1. cobalt silicide CoSi64 (R-3m): r²SCAN Vzz(Co) 21.0 ×10²¹ V/m², (Vxx − Vyy)/Vzz at the Co site 0.00, modulus of the cobalt nuclear quadrupole coupling e²Qq/h 214 MHz, highest ν_NQR(Co) 45.8 MHz
2. EuKO12P4 (P2_1/c): r²SCAN Vzz(K) -1.50 ×10²¹ V/m², (Vxx − Vyy)/Vzz at the K site 0.72, modulus of the potassium nuclear quadrupole coupling e²Qq/h 2.18 MHz, highest ν_NQR(K) 1.18 MHz
3. Hf-Ti-Cu compound HfTi3Cu2 (P4mm): r²SCAN Vzz(Hf) -8.26 ×10²¹ V/m², (Vxx − Vyy)/Vzz at the Hf site 0.00, modulus of the hafnium nuclear quadrupole coupling e²Qq/h 673 MHz, highest ν_NQR(Hf) 144 MHz
4. FeO24P6Ti4 (C2): r²SCAN+U Vzz(Fe) 21.6 ×10²¹ V/m², (Vxx − Vyy)/Vzz at the Fe site 0.47
5. cesium rubidium sulfide CsRbS2 (Pnma): r²SCAN+rVV10 Vzz(Cs) 1.57 ×10²¹ V/m², (Vxx − Vyy)/Vzz at the Cs site 0.25, modulus of the cesium nuclear quadrupole coupling e²Qq/h 0.130 MHz, highest ν_NQR(Cs) 0.028 MHz, Vzz(Rb) -1.00 ×10²¹ V/m², (Vxx − Vyy)/Vzz at the Rb site 0.30
6. indium titanium molybdenum oxide InTiMoO6 (P4_2nm): r²SCAN+U Vzz(In) -6.99 ×10²¹ V/m², (Vxx − Vyy)/Vzz at the In site 0.96, modulus of the indium nuclear quadrupole coupling e²Qq/h 130 MHz, highest ν_NQR(In) 20.0 MHz, Vzz(Ti) -4.32 ×10²¹ V/m², (Vxx − Vyy)/Vzz at the Ti site 0.95
7. RbK2LaF6 (R3): r²SCAN Vzz(Rb) 2.19 ×10²¹ V/m², (Vxx − Vyy)/Vzz at the Rb site 0.00, modulus of the rubidium nuclear quadrupole coupling e²Qq/h 7.06 MHz, highest ν_NQR(Rb) 3.53 MHz, Vzz(La) 5.04 ×10²¹ V/m², (Vxx − Vyy)/Vzz at the La site 0.00
8. NiRh3B3 (R-3): r²SCAN Vzz(B) -0.59 ×10²¹ V/m², (Vxx − Vyy)/Vzz at the B site 0.76, modulus of the boron nuclear quadrupole coupling e²Qq/h 0.575 MHz, highest ν_NQR(B) 0.314 MHz
9. AuBr7Te (P-1): r²SCAN+rVV10 Vzz(Te) -15.9 ×10²¹ V/m², (Vxx − Vyy)/Vzz at the Te site 0.21
10. Ag-Ga-Bi compound Ag2Ga2Bi (P4/mbm): r²SCAN Vzz(Bi) -7.94 ×10²¹ V/m², (Vxx − Vyy)/Vzz at the Bi site 0.00, modulus of the bismuth nuclear quadrupole coupling e²Qq/h 81.0 MHz, highest ν_NQR(Bi) 13.5 MHz
11. BaSrAuO3 (C2/m): r²SCAN Vzz(Ba) -4.50 ×10²¹ V/m², (Vxx − Vyy)/Vzz at the Ba site 0.79, modulus of the barium nuclear quadrupole coupling e²Qq/h 25.7 MHz, highest ν_NQR(Ba) 14.1 MHz, Vzz(Sr) -5.82 ×10²¹ V/m², (Vxx − Vyy)/Vzz at the Sr site 0.06
12. Zr6FeSe2 (P-62m): r²SCAN Vzz(Fe) -2.94 ×10²¹ V/m², (Vxx − Vyy)/Vzz at the Fe site 0.63, Vzz(Se) -5.41 ×10²¹ V/m², (Vxx − Vyy)/Vzz at the Se site 0.06
13. copper gallium germanide Cu6GaGe (P-6m2): r²SCAN Vzz(Ga) -0.49 ×10²¹ V/m², (Vxx − Vyy)/Vzz at the Ga site 0.00, modulus of the gallium nuclear quadrupole coupling e²Qq/h 2.04 MHz, highest ν_NQR(Ga) 1.02 MHz, Vzz(Ge) -1.09 ×10²¹ V/m², (Vxx − Vyy)/Vzz at the Ge site 0.00
14. gadolinium rhenium boride Gd2Re3B6 (C2/c): r²SCAN Vzz(Gd) -16.3 ×10²¹ V/m², (Vxx − Vyy)/Vzz at the Gd site 0.88, modulus of the gadolinium nuclear quadrupole coupling e²Qq/h 500 MHz, highest ν_NQR(Gd) 280 MHz
15. yttrium iridium silicide YIrSi2 (Cmcm): r²SCAN Vzz(Y) 3.66 ×10²¹ V/m², (Vxx − Vyy)/Vzz at the Y site 0.32
16. yttrium platinum gold germanide Y2Pt4AuGe3 (P-4m2): r²SCAN Vzz(Y) 6.64 ×10²¹ V/m², (Vxx − Vyy)/Vzz at the Y site 0.27
17. zirconium rhodium boride Zr2RhB6 (Pbam): r²SCAN Vzz(Rh) 4.22 ×10²¹ V/m², (Vxx − Vyy)/Vzz at the Rh site 0.52
18. AsF5OTl2 (I4mm): r²SCAN+rVV10 Vzz(Tl) -12.0 ×10²¹ V/m², (Vxx − Vyy)/Vzz at the Tl site 0.03, Vzz(As) -13.7 ×10²¹ V/m², (Vxx − Vyy)/Vzz at the As site 0.00, modulus of the arsenic nuclear quadrupole coupling e²Qq/h 103 MHz, highest ν_NQR(As) 51.3 MHz
19. calcium lead nitride Ca6Pb2N (Fm-3m): r²SCAN Vzz(Ca) -2.75 ×10²¹ V/m², (Vxx − Vyy)/Vzz at the Ca site 0.00, modulus of the calcium nuclear quadrupole coupling e²Qq/h 2.72 MHz, highest ν_NQR(Ca) 0.582 MHz, Vzz(Pb) 0.00 ×10²¹ V/m², Vzz(N) 0.00 ×10²¹ V/m²
20. Ba2CaCuMo2F14 (C2/c): r²SCAN+U Vzz(Ba) 4.76 ×10²¹ V/m², (Vxx − Vyy)/Vzz at the Ba site 0.59, modulus of the barium nuclear quadrupole coupling e²Qq/h 27.2 MHz, highest ν_NQR(Ba) 14.4 MHz, Vzz(Ca) 2.65 ×10²¹ V/m², (Vxx − Vyy)/Vzz at the Ca site 0.13
21. Mn-Pd-Au compound MnPd6Au (P4/mmm): r²SCAN Vzz(Mn) -0.42 ×10²¹ V/m², (Vxx − Vyy)/Vzz at the Mn site 0.00, modulus of the manganese nuclear quadrupole coupling e²Qq/h 3.35 MHz, highest ν_NQR(Mn) 1.00 MHz
22. NH4C2HO4 (P2_1/c): r²SCAN+rVV10 Vzz(N) -0.47 ×10²¹ V/m², (Vxx − Vyy)/Vzz at the N site 0.89, modulus of the nitrogen nuclear quadrupole coupling e²Qq/h 0.233 MHz, highest ν_NQR(N) 0.227 MHz
23. Ba3Eu2N6Si2 (C2/c): r²SCAN Vzz(Eu) 25.9 ×10²¹ V/m², (Vxx − Vyy)/Vzz at the Eu site 0.65, modulus of the europium nuclear quadrupole coupling e²Qq/h 566 MHz, highest ν_NQR(Eu) 159 MHz, Vzz(Si) 2.88 ×10²¹ V/m², (Vxx − Vyy)/Vzz at the Si site 0.44
24. Zr-Ir-Sn compound ZrIr4Sn6 (I-42m): r²SCAN Vzz(Zr) 5.63 ×10²¹ V/m², (Vxx − Vyy)/Vzz at the Zr site 0.00, modulus of the zirconium nuclear quadrupole coupling e²Qq/h 23.9 MHz, highest ν_NQR(Zr) 7.18 MHz